With PBEsol, we obtain for Ba2Ga4TeSe7 (Pm) a harmonic average of the effective mass of holes over crystal directions of 0.737 m_0, a Hill shear modulus of 15.59 GPa, an E_Hill of 39.57 GPa, a maximum zone-centre vibrational frequency of the computational cell of 280.2 cm^-1, an energy relative to the composition-weighted average of BaGa2Te4 and BaGa2Se4 in their Cccm forms of 6.433 meV per atom and a ν_VRH of 0.269.
Calculations on PoCl (C2/m) (+2.25% biaxial strain in the (001) plane) with LDA+SOC yield a computed Eg of 0.45 eV.
Calculations on TiCu2Ge (P4/mmm) with HSEsol yield an average volume per atom of 13.5 Å³/atom.
With r²SCAN+D3(BJ)-ATM, we obtain for Y2CuAgSe4 (Cm) an electron band mass of 0.91 m_0.